Simulation summary

- ScAlTe3 in Pmm2, 2 + 2 superlattice: HSE06 average bond length from Sc to its 4 closest atoms 2.796 Å